Calculated properties

Task: estimate the r²SCAN result for Fe3Co4Ge (P4/mmm).
Answer: √⟨v_F²⟩ 7.60 10⁵ m/s, plasma energy along the a direction 5.49 eV, plasma frequency ω_p along b 5.49 eV and plasma energy along the c direction 5.45 eV

Q: What does r²SCAN+rVV10 give for Er2AsCl2 (P-3m1)?
A: The bulk modulus is 36 GPa.

Task: estimate the HSE06 result for Ba7MgW8N24 (P1).
Answer: average volume per atom 16.6 Å^3/atom

Task: estimate the r²SCAN result for Ca3Ga3Al2 (Cmcm).
Answer: average volume per atom 22.6 Å^3/atom